BaTa(PO4)2 in C2/m by r2SCAN → electron density of states mass 3.9 m_e, effective density of conduction states at 300 K 1.9e+20 per cm³, distance to the next conduction band of its spin 0.12 eV, hole mass 15 m_e, hole density of states mass 18 m_e, effective density of valence states at 300 K 1.9e+21 per cm³
Rb3Mg2SnBr9 in P-3m1 by r2SCAN+rVV10 shifted to the HSE06 gap → onset of direct absorption at 1 per μm 3.71 eV, theoretical onset above band gap 0.61 eV, onset of direct absorption at 10 per μm 3.74 eV, direct absorption at 589 nm 0.00 per μm, efficiency of an ideal solar cell 0.5 μm thick by direct absorption 0.4 %